Calculated properties

At the HSE level, a Si dangling bond (backed by two Si and one Ge, a model of the Pb1 centre) near the interface of SiO2 layer on Si0.75Ge0.25(001) strained to match silicon in-plane (1.0 Å into the Si0.75Ge0.25 from interface 1) (remark: one site in one model; this method failed its lab check on Si and SiC) shows a (0/-1) charge transition level above the VBM of Si0.75Ge0.25 of 0.79 eV, a trap level (0/-1) below EC of Si0.75Ge0.25 of 0.13 eV, a thermodynamic transition level ε(0/-1) relative to the valence band maximum of amorphous SiO2 of 4.53 eV and a depth of the (0/-1) defect level below the conduction band edge of amorphous SiO2 of 2.94 eV. At the TASK level, a Si dangling bond (backed by one Ge, one O and one Si) near the interface of HfO2/SiO2 on Si0.75Ge0.25(001) strained to Si (0.6 Å into the Si0.75Ge0.25 from interface 1, the upper (001) face of Si0.75Ge0.25 against SiO2) (remark: one site in one model; the same calculation in HSE06 failed its lab check on Si and SiC) shows a (+1/0) charge transition level above the VBM of Si0.75Ge0.25 of 0.04 eV.